r²SCAN run on ZnCaSi2N4 (I-4, no. 82) finished: E_g (r2SCAN, no SOC) = 3.20 eV
r²SCAN+rVV10 run on HgFr2Cl4 (I4/mmm, no. 139) finished: NN Hg–Cl separation = 2.61 Å, NN Fr–Cl separation = 3.51 Å